r2SCAN+rVV10 gives substoichiometric polar Pca2_1 ZrO2 with uncompensated oxygen vacancies occupying 1.56% of the O sublattice ((001) film at -2% biaxial strain, Zr32O63 cell, uniform polarization reversal with oxygen crossing the cation planes, through Pbcm) a V/N_cation at the transition state of 32.50 Å3 and a calculated bandgap energy (at the transition state) of 1.96 eV.

r2SCAN+rVV10 predicts that Al0.75Sc0.25N:As (wurtzite, 8.33% of anion sites substituted) (stress-free, one quasi-random Al36Sc12N44As4 cell, lowest unconstrained path found for polarization reversal in 48 formula units) has a V/N_cation at the transition state of 24.19 Å3, a c/a ratio at the transition state of 1.543 and a calculated bandgap energy (at the transition state) of 1.80 eV.

r2SCAN+rVV10 predicts that non-polar orthorhombic (Pbcn) HfO2 with Al on 3.12% of the cation sites, Y on 3.12% of the cation sites and compensating vacancies on 1.56% of the O sites (stress-free, one quasi-random Hf30AlYO63 cell) has a cell volume divided by the number of cation sites of 36.10 Å3.

r2SCAN+rVV10 predicts that wurtzite AlN co-doped with Mg (16.7% of cation sites) and Hf (16.7% of cation sites) ((0001) film at -1% biaxial strain, one quasi-random Al32Mg8Hf8N48 cell, lowest unconstrained path found for polarization reversal in 48 formula units) has a V/N_cation at the transition state of 23.08 Å3, a c/a ratio at the transition state of 1.621 and a calculated bandgap energy (at the transition state) of 2.65 eV.

r2SCAN+rVV10 predicts that polar orthorhombic (Pca21) HfO2 with Y on 6.25% of the cation sites and H on 3.12% of the anion sites (stress-free, one quasi-random Hf30Y2O62H2 cell, uniform polarization reversal with oxygen crossing the cation planes, through Pbcm) has a V/N_cation at the transition state of 32.62 Å3 and a calculated bandgap energy (at the transition state) of 4.93 eV.

r2SCAN+rVV10 predicts that w-GaN:Lu with Lu at 33.3% of cation sites ((0001) film at -3% biaxial strain, one quasi-random Ga32Lu16N48 cell, uniform polarization reversal through the layered hexagonal structure) has a V/N_cation at the transition state of 25.90 Å3, a c/a ratio at the transition state of 1.731 and a calculated bandgap energy (at the transition state) of 1.72 eV.

r2SCAN+rVV10 gives N,H-codoped polar orthorhombic HfO2 (Pca2_1) with N on 3.12% and H on 3.12% of the anion sites (stress-free, Hf32O60N2H2 cell, uniform polarization reversal through the tetragonal structure) a V/N_cation at the transition state of 33.06 Å3 and a calculated bandgap energy (at the transition state) of 4.72 eV.

r2SCAN+rVV10 predicts that layered h-ZnO (constrained flat) with 4.17 cat.% Li and charge-compensating oxygen vacancies (2.08% of O sites) (stress-free, one quasi-random Zn46Li2O47 cell) has a cell volume divided by the number of cation sites of 22.35 Å3 and a ratio of the c to the a lattice parameter of 1.289.

r2SCAN+rVV10 predicts that Y-substituted wurtzite AlN (8.33% of all cation sites) with neighboring c-plane cation layers filled one by one (stress-free, Al44Y4N48 cell, lowest unconstrained path found for polarization reversal in 48 formula units) has a V/N_cation at the transition state of 22.21 Å3, a c/a ratio at the transition state of 1.610 and a calculated bandgap energy (at the transition state) of 3.28 eV.

r2SCAN+rVV10 predicts that Pca2₁ HfO2 with 6.25% Gd on cation sites, compensated by vacancies on 1.56% of O sites (clamped to the polar phase's (111) plane at 0% biaxial strain, in its own lowest orientation, one quasi-random Hf30Gd2O63 cell) has a cell volume divided by the number of cation sites of 33.58 Å3 and a mean in-plane stress (tensile positive) of 0.2 GPa.

r2SCAN+rVV10 gives layered hexagonal (held flat) Al0.67Sc0.33N with C on 2.08% of the anion sites and O on 2.08% of the anion sites (stress-free, one quasi-random Al32Sc16CN46O cell) a cell volume divided by the number of cation sites of 21.87 Å3 and a ratio of the c to the a lattice parameter of 1.256.

r2SCAN+rVV10 predicts that Pca2₁ ZrO2 with 3.12% Be on cation sites, compensated by vacancies on 1.56% of O sites ((001) film at -2% biaxial strain, one quasi-random Zr31BeO63 cell, lowest unconstrained path found for polarization reversal in 32 formula units) has a V/N_cation at the transition state of 33.08 Å3 and a calculated bandgap energy (at the transition state) of 4.35 eV.

r2SCAN+rVV10 predicts that polar orthorhombic (Pca21) HfO2 with Y on 6.25% of the cation sites and compensating vacancies on 1.56% of the O sites ((111) film at +3% biaxial strain, one quasi-random Hf30Y2O63 cell, lowest unconstrained path found for polarization reversal in 32 formula units) has a V/N_cation at the transition state of 34.38 Å3 and a calculated bandgap energy (at the transition state) of 4.14 eV.

r2SCAN+rVV10 gives (Si, Ce):Hf0.5Zr0.5O2, antipolar orthorhombic Pbca, Si/(all cations) = 3.12%, Ce/(all cations) = 3.12% (stress-free, one quasi-random Hf15Zr15SiCeO64 cell) a cell volume divided by the number of cation sites of 33.31 Å3.

r2SCAN+rVV10 gives Sc,Mo-codoped polar orthorhombic ZrO2 (Pca2₁) with 6.25% Sc and 3.12% Mo on the cation sites (stress-free, one quasi-random Zr29Sc2MoO64 cell, uniform polarization reversal with the polar and spacer layers swapping roles) (remark: the band's highest image may be no saddle; another path to the same state is lower) a V/N_cation at the transition state of 36.74 Å3 and a calculated bandgap energy (at the transition state) of 2.77 eV.

r2SCAN+rVV10 gives wurtzite GaN co-doped with Zn (37.5% of cation sites) and W (12.5% of cation sites) (stress-free, one quasi-random Ga24Zn18W6N48 cell, uniform polarization reversal through the layered hexagonal structure) (remark: an electronic state is unsure) a V/N_cation at the transition state of 23.07 Å3 and a c/a ratio at the transition state of 1.421.

r2SCAN+rVV10 gives wurtzite GaN co-doped with Zn (16.7% of cation sites) and Zr (16.7% of cation sites) ((0001) film at -2% biaxial strain, one quasi-random Ga32Zn8Zr8N48 cell, uniform polarization reversal through the layered hexagonal structure) a V/N_cation at the transition state of 23.36 Å3, a c/a ratio at the transition state of 1.645 and a calculated bandgap energy (at the transition state) of 1.84 eV.

r2SCAN+rVV10 predicts that Ba-W co-doped Pbcn HfO2 (3.12 cat.% Ba, 3.12 cat.% W) (stress-free, one quasi-random Hf30BaWO64 cell) has a cell volume divided by the number of cation sites of 36.65 Å3.

r2SCAN+rVV10 predicts that zinc blende ZnO co-doped with 4.17% Na and 4.17% B on the cation sites (stress-free, one quasi-random Zn44Na2B2O48 cell) has a cell volume divided by the number of cation sites of 22.91 Å3.

r2SCAN+rVV10 predicts that Ca,W-codoped polar orthorhombic Hf0.5Zr0.5O2 (Pca2₁) with 3.12% Ca and 3.12% W on the cation sites (stress-free, one quasi-random Hf15Zr15CaWO64 cell, lowest unconstrained path found for polarization reversal in 32 formula units) has a V/N_cation at the transition state of 33.49 Å3 and a calculated bandgap energy (at the transition state) of 3.24 eV.

r2SCAN+rVV10 predicts that polar orthorhombic (Pca21) HfO2 with Sc on 6.25% of the cation sites and compensating vacancies on 1.56% of the O sites ((111) film at -1% biaxial strain, one quasi-random Hf30Sc2O63 cell, uniform polarization reversal with oxygen crossing the cation planes, through Pbcm) has a V/N_cation at the transition state of 32.27 Å3 and a calculated bandgap energy (at the transition state) of 3.78 eV.

r2SCAN+rVV10 gives wurtzite AlN with Ca on 16.7% of the cation sites and Ti on 16.7% of the cation sites ((0001) film at +2% biaxial strain, one quasi-random Al32Ca8Ti8N48 cell, lowest unconstrained path found for polarization reversal in 48 formula units) a V/N_cation at the transition state of 23.82 Å3, a c/a ratio at the transition state of 1.510 and a calculated bandgap energy (at the transition state) of 1.72 eV.

r2SCAN+rVV10 gives Mg,Nb-codoped polar orthorhombic ZrO2 (Pca2₁) with 6.25% Mg and 12.5% Nb on the cation sites (stress-free, one quasi-random Zr26Nb4Mg2O64 cell, uniform polarization reversal with the polar and spacer layers swapping roles) (remark: the band's highest image may be no saddle; another path to the same state is lower) a V/N_cation at the transition state of 35.70 Å3 and a calculated bandgap energy (at the transition state) of 3.84 eV.

r2SCAN+rVV10 predicts that Na-Ga co-doped h-BN-like ZnO (4.17% Na, 4.17% Ga of cation sites), constrained to be planar (stress-free, one quasi-random Zn44Na2Ga2O48 cell) has a cell volume divided by the number of cation sites of 22.50 Å3 and a ratio of the c to the a lattice parameter of 1.294.

r2SCAN+rVV10 gives rock salt GaN with Fe on 4.17% of the cation sites (stress-free, one quasi-random Ga46Fe2N48 cell) a cell volume divided by the number of cation sites of 18.69 Å3 and an overall spin moment of the cell obtained from a parallel-spin initial guess of 10 Bohr magnetons.

r2SCAN+rVV10 predicts that wurtzite ZnO:Ga with 8.33% cation-site substitution and 4.17% of cation sites vacant for charge compensation (stress-free, one quasi-random Zn42Ga4O48 cell, lowest unconstrained path found for polarization reversal in 48 formula units) has a V/N_cation at the transition state of 23.66 Å3, a c/a ratio at the transition state of 1.591 and a calculated bandgap energy (at the transition state) of 1.13 eV.

r2SCAN+rVV10 predicts that Hf0.5Zr0.5O2 (Pca2₁) doped with Ti at 12.5% of the cation sublattice ((001) film at -2% biaxial strain, one quasi-random Hf14Zr14Ti4O64 cell, uniform polarization reversal with the polar and spacer layers swapping roles) has a V/N_cation at the transition state of 32.03 Å3 and a calculated bandgap energy (at the transition state) of 3.41 eV.

r2SCAN+rVV10 gives Mg,Mo-codoped polar orthorhombic ZrO2 (Pca2₁) with 6.25% Mg and 6.25% Mo on the cation sites (stress-free, one quasi-random Zr28Mg2Mo2O64 cell, uniform polarization reversal with oxygen crossing the cation planes, through Pbcm) a V/N_cation at the transition state of 32.76 Å3 and a calculated bandgap energy (at the transition state) of 2.22 eV.

r2SCAN+rVV10 predicts that Pca2₁ Hf0.5Zr0.5O2 with 3.12% Zn on cation sites, compensated by vacancies on 1.56% of O sites ((001) film at 0% biaxial strain, one quasi-random Zr16Hf15ZnO63 cell, uniform polarization reversal through the tetragonal structure) has a V/N_cation at the transition state of 33.55 Å3 and a calculated bandgap energy (at the transition state) of 4.36 eV.

r2SCAN+rVV10 predicts that wurtzite AlN co-doped with Ga (16.7% of cation sites) and Y (16.7% of cation sites) (stress-free, one quasi-random Al32Ga8Y8N48 cell, uniform polarization reversal through the layered hexagonal structure) has a V/N_cation at the transition state of 22.27 Å3, a c/a ratio at the transition state of 1.300 and a calculated bandgap energy (at the transition state) of 2.53 eV.

r2SCAN+rVV10 predicts that layered hexagonal (held flat) AlN with In on 4.17% of the cation sites and Y on 4.17% of the cation sites (stress-free, one quasi-random Al44In2Y2N48 cell) has a cell volume divided by the number of cation sites of 20.41 Å3 and a ratio of the c to the a lattice parameter of 1.269.

r2SCAN+rVV10 gives La,H-codoped t-HfO2 (P42/nmc) with 6.25% La on the cation sublattice and 3.12% H on the anion sublattice (stress-free, one quasi-random Hf30La2O62H2 cell) (remark: the tetragonal cell is distorted, and is tetragonal only on average) a cell volume divided by the number of cation sites of 33.63 Å3.